DFT results

* Ir(CH₂CHCH₂)(CO)₃* dissociation to Ir(CH₂CHCH)(CO)₃* + H* on CH₂CHCH₂/Ir(211) with 2.2 CH₂CHCH₂ species/nm², A = 1.82 nm²: optB88-vdW//rev-vdW-DF2 (remark: the same calculation in rev-vdW-DF2 missed its lab check on clean surfaces' barriers; it may split as it lands) activation barrier from the adsorbed reactant 0.64 eV